Hf3Zr2Ga3 [P63/mcm] | DFT (r2SCAN) | μ_0M: 0.082 T | P(E_F): -3 %
triclinic Mn3OF6 [P1, triclinic] | r²SCAN+U | μ_0M: 1.24 T
tetragonal Am2ZnBaO5 [I4/mcm, tetragonal] | DFT (r2SCAN) | μ_0M: 1.07 T
trigonal Pt3Co2Ti4 [P-3m1, trigonal] | DFT (r2SCAN) | μ_0M: 0.32 T | P(E_F): 23 %
HfNb3Fe8 [P3m1] | DFT (r2SCAN) | μ_0M: 1.17 T | P(E_F): 39 %
Ag2Co2NpS6 [C2/m] | DFT (r2SCAN) | μ_0M: 0.18 T
Cs2KEuF6 [Fm-3m] | DFT (r2SCAN) | μ_0M: 0.32 T
tetragonal In3AuTi12 [P4/mmm, tetragonal] | DFT (r2SCAN) | μ_0M: 0.69 T | P(E_F): 50 %
monoclinic Mn2Na3O6 [C2, monoclinic] | r²SCAN+U | μ_0M: 0.47 T | P(E_F): 100 %
tetragonal Co2CrTi [P4/mmm, tetragonal] | DFT (r2SCAN) | μ_0M: 0.96 T | P(E_F): 61 %
monoclinic Sr6Sb2PSe [P21/c, monoclinic] | r²SCAN+rVV10 | μ_0M: 0.032 T | P(E_F): 96 %
V3SeI3Br4 [P1] | r²SCAN+U+rVV10 | μ_0M: 0.22 T
cubic NpNaFr2Cl6 [Fm-3m, cubic] | r²SCAN+rVV10 | μ_0M: 0.15 T
orthorhombic SrV2O10P2 [Fdd2, orthorhombic] | r²SCAN+U | μ_0M: 0.14 T
rhombohedral Al3AuZr2 [R-3m, rhombohedral] | DFT (r2SCAN) | μ_0M: 0.083 T | P(E_F): 2 %
hexagonal Cd3Rh2Gd3 [P-62m, hexagonal] | DFT (r2SCAN) | μ_0M: 1.44 T | P(E_F): 8 %
rhombohedral Ir4Ni [R-3m, rhombohedral] | DFT (r2SCAN) | μ_0M: 0.15 T | P(E_F): -19 %
tetragonal MnCoSr2O6 [I4/mmm, tetragonal] | r²SCAN+U | μ_0M: 0.72 T | P(E_F): -40 %
Cu7Mn11O24 [C2/m] | r²SCAN+U | μ_0M: 0.96 T
trigonal UCaRbCl6 [P-31c, trigonal] | r²SCAN+U | μ_0M: 0.11 T
monoclinic IrNi4Ti [C2/m, monoclinic] | DFT (r2SCAN) | μ_0M: 0.096 T | P(E_F): 2 %
Hf5Al3 [P63/mcm] | DFT (r2SCAN) | μ_0M: 0.038 T | P(E_F): 4 %
monoclinic CrLi2P2O7 [P21, monoclinic] | r²SCAN+U | μ_0M: 0.32 T
K4CuNi3F12 [Im-3m] | r²SCAN+U | μ_0M: 0.045 T